Simulation summary

We ran r2SCAN+rVV10 on Mo$_{2}$SnS$_{8}$ (space group C2/m) and found that its ΔH$_{f}$ is -0.35 eV/atom.